We ran DFT-PBEsol on Bi2Se2S (Pnma, orthorhombic) (remark: doubtful: the cell and its end members may not have kept one structure) and found that its alloy formation enthalpy from the Pnma parent compounds Bi2Se3 and Bi2S3 is 10.18 meV atom⁻¹.